First-principles data

Calculations on a complex of boron on the gallium site and magnesium on the gallium site (B<sub>Ga</sub>–Mg<sub>Ga</sub>) in zinc-blende GaAs (charge -1, Cs symmetry, local vibrational mode: the 4th highest of 6) with r2SCAN yield a share of the mode's kinetic energy (on the defect's Mg) of 0.75, a share of the mode's kinetic energy (on an As 2.53 Å from the defect's Mg, the higher in share of 2 such) of 0.12, a share of the mode's kinetic energy (on an As 2.53 Å from the defect's Mg, the lower in share of 2 such) of 0.11 and an angle of the motion from a ⟨110⟩ direction (for the defect's Mg) of 1 degrees.